* chalcopyrite AgAlTe2(110)/monoclinic As2Se3(010) heterostructure: r2SCAN+rVV10 with HSE06 band edges valence offset (film less substrate) 0.73 eV, conduction offset (film less substrate) 0.73 eV
* orthorhombic CoAsS(120)/tetragonal ZnCN2(110) heterostructure: r2SCAN+rVV10 with HSE06 band edges valence offset (film less substrate) 0.78 eV, conduction offset (film less substrate) -2.36 eV